crystal & symmetry & case & method & mean density of states in a window of roughly ±0.2 eV centred on EF [states/eV per atom] \\
\hline
WGeSi (110) & #107 & thickness t = 4.6 Å & DFT (PBE) & 0.925 \\
tantalum molybdenum nitride (TaMoN) & #129 & (100) surface plane, thickness t = 4.6 Å & DFT (PBEsol) & 0.710 \\